Simulation summary

crystal, case, theory, remark, result
a free-standing (110) film of 4 cation layers cut from monoclinic (P21/c) HfO2, bare, HSE06 on r2SCAN+rVV10 geometries, not checked against measurements; the k-mesh can miss a band edge, ionisation energy (mean of both faces) 6.92 eV; electron affinity (mean of both faces) 1.65 eV; calculated band gap (counting any surface states) 5.27 eV
freestanding (1̄11)-oriented monoclinic Hf₀.₅Zr₀.₅O₂ (P21/c) thin film with a thickness of 5 cation layers, "Hf and Zr alternating plane by plane, 4 surface O swapped for 2 F apiece on each side of a cell of area 44 Å²", one-shot HSE06 on r2SCAN+rVV10 orbitals and geometries, not checked against measurements; the k-mesh can miss a band edge, ionisation energy (face with the higher vacuum level) 10.69 eV; ionisation energy (face with the lower vacuum level) 10.64 eV; electron affinity (face with the higher vacuum level) 5.06 eV; electron affinity (face with the lower vacuum level) 5.01 eV; calculated band gap (counting any surface states) 5.64 eV
a free-standing (011) film of 8 cation layers cut from polar orthorhombic (Pca21) ZrO2, "polar axis c, in-plane lattice relaxed, with areas as cut, bare, faces named by its polarization as cut", HSE06 on r2SCAN+rVV10 geometries, "not checked against measurements; the film left that phase as it relaxed, and what it became depends on the search; the k-mesh can miss a band edge", ionisation energy (polarization's positive face) 7.56 eV; ionisation energy (polarization's negative face) 7.56 eV; electron affinity (polarization's positive face) 2.06 eV; electron affinity (polarization's negative face) 2.06 eV; calculated band gap (counting any surface states) 5.50 eV